Simulation summary

r²SCAN+rVV10 run on Ge-substituted ZrO₂ (monoclinic, P21/c) with a Ge cation fraction of 6.25%, in-plane lattice fixed to the polar phase's (001) plane at +1% biaxial strain, most stable orientation of this phase, one Zr₃₀Ge₂O₆₄ special quasirandom structure finished: average QTAIM atomic charge of Ge = 2.53 e, average QTAIM atomic charge of Zr = 2.68 e, average QTAIM atomic charge of O = -1.34 e
r²SCAN+rVV10 run on tetragonal Hf₀.₅Zr₀.₅O₂:Ge (P42/nmc, Ge at 6.25% of cations), in-plane lattice fixed to the polar phase's (001) plane at -1% biaxial strain, most stable orientation of this phase, one Hf₁₅Zr₁₅Ge₂O₆₄ special quasirandom structure finished: average QTAIM atomic charge of Ge = 2.50 e, average QTAIM atomic charge of Hf = 2.73 e, average QTAIM atomic charge of Zr = 2.70 e, average QTAIM atomic charge of O = -1.35 e
r²SCAN+rVV10 run on antipolar orthorhombic (Pbca) ZrO2 with Ge on 12.5% of the cation sites, with the dopants filling adjacent cation planes in turn, normal to the polar phase's c axis, fully relaxed Zr₂₈Ge₄O₆₄ supercell finished: average QTAIM atomic charge of Ge = 2.51 e, average QTAIM atomic charge of Zr = 2.69 e, average QTAIM atomic charge of O = -1.33 e